First-principles data

| Formula | Symmetry | System | Theory | Remark | Result |
|---|---|---|---|---|---|
| BaCu₂P₂Sr | P3̄m1 | - | HSE06 hybrid DFT | - | lowest q = 0 optical phonon frequency ν_opt (minus sign if imaginary) 81.75 cm⁻¹ |
| BiO₄Sc | C2/c | - | M06-SX | - | calculated E_g (direct) 3.159 eV |
| Hf₃O₈Sr₂ | C2/m | P = 3 GPa | evGW@r2SCAN | - | calculated energy gap 7.2 eV |
| KRbS | P63/mmc | - | DFT (PBEsol) | doubtful: the cell is unstable against strain in DFT | elastic modulus C11 30.90 GPa; elastic modulus C12 38.85 GPa; elastic modulus C13 6.36 GPa; elastic modulus C33 28.46 GPa; elastic modulus C44 10.91 GPa |